Computed values

Within r2SCAN+rVV10, for the best-conducting or the mean polarisation, tetragonal Cu2KS2 (space group I4/mmm) (wavelength: 1494, thickness: 10) is found to have a lowest plasmon energy ħω_p (highest-conductivity or averaged polarization) of 1.44 eV.